PF3* on Ni/Si-terminated NiSi(111) (supercell area of 1.16 nm²) was studied in rev-vdW-DF2 (remark: not checked against measurements; the surface itself rearranges; at best metastable in rev-vdW-DF2; a forced packing, past saturation), where its mean adsorption energy per adsorbate (negative if bound) (6.0 per nm²) equals -0.26 eV.

AlCl on Mo(110) (supercell area of 1.12 nm²) was studied in r²SCAN+rVV10//rev-vdW-DF2 (remark: not checked against measurements; at best metastable in rev-vdW-DF2; lies above a mixture of thinner and denser layers in rev-vdW-DF2), where its mean adsorption energy per adsorbate (negative if bound) (5.3 per nm²) equals -3.44 eV.